r2SCAN run on FrInS₂ in C2/c finished: average distance between Fr and its 6 nearest neighbours = 3.800 Å